Computed values

* Br2Ca4PSb in No. 10, at the lattice parameters of Ca4PAsBr2: r2SCAN (remark: without LO-TO splitting) top optical phonon 275 cm-1
* HfO2Sc2 in No. 71, at the lattice parameters of Sc2HfN2: HSE06 (remark: without LO-TO splitting) top optical phonon 428 cm-1
* Ni2W in No. 71, (001) in-plane biaxial strain of +2%, no out-of-plane cell relaxation: PBEsol (remark: without LO-TO splitting) top optical phonon 260 cm-1
* AlCuMn in No. 129: PBEsol (remark: without LO-TO splitting) top optical phonon 353 cm-1